| Compound | Space group | Case | Theory | Result |
|---|---|---|---|---|
| CaCu9Cd2 | - | (100) film, about 8 Å thick, with Zn for the outermost Cd | r²SCAN | electron work function 4.47 eV |
| zirconium titanium selenide ZrTiSe4 | P2/m | - | HSE12 | N(E) within ~0.4 eV of EF 0.023 states/eV per atom |
| Mg2SiO4 | Fd-3m | Zr substituting for Mg, 1 in 8 | r²SCAN | ΔE_sub 3.07 eV |
| CaRuGa2 intermetallic | Pnma | (100) face, slab thickness = 3.7 Å | r²SCAN | surface formation energy 1.27 J m-2 |